{"compound": "amorphous In-Ga-Zn oxide (In:Ga:Zn = 2:1:1)", "system": "O atom (neighbours Ga at 1.92 Å (which has 5 O), In at 2.02 Å (5 O), In at 2.03 Å (6 O); 3.75 Å from the defect) at an O vacancy (charge 0; the missing O was bonded to 2 In, 1 Ga and 1 Zn; nearest metals Zn at 1.4 Å, In at 2.3 Å, In at 2.4 Å, Ga at 2.4 Å and Zn at 3.5 Å)", "method": "r2SCAN", "remark": "not checked against measurements; a learned potential made the glass; it may ionize in a larger cell; with the core hole its sign may differ", "initial-state chemical shift of the O 1s binding energy from its mean in the defect-free film [eV]": -0.55, "O 1s binding energy shift in the initial-state approximation, relative to the same atom without the defect [eV]": -0.55}